DFT results

Q: What does TASK give for one Si atom replacing C in the vicinity of the SiO₂/4H-SiC(11̄00) interface (d = 0.2 Å from interface 1 into a-SiO₂, first shell 1 O / 3 Si) (remark: one site in one model; one charge is only metastable; the same calculation in HSE06 missed its lab check)?
A: The thermodynamic charge-state transition energy (0/-1) measured from the valence band top of 4H-SiC is 3.43 eV and the thermodynamic charge-state transition energy (-1/-2) measured from the valence band top of 4H-SiC is 3.82 eV.